Computed values

crystal  system  method  remark  WBI of the Ge–H bond to the leaving group  IAO partial charge of the central Ge [e]  partial charge on the leaving hydrogen from intrinsic atomic orbital analysis [e]  Wiberg bond order of the Ge–O bond being formed
transition state in the aqueous oxidation of the Ge-H bond of Ge(GeH3)3-H (a cluster model of germanium) by H2SO5  3 further explicit waters, etchant at 1 mol/L, its parts already together, one-step oxidation; at this point: Ge-O forms, H-O forms, Ge-H breaks and O-O breaks  ωB97M-V/SMD//B3LYP-D4  probably too high, as this functional overestimates saddles with a long O-O bond  0.71  0.05  0.01  0.09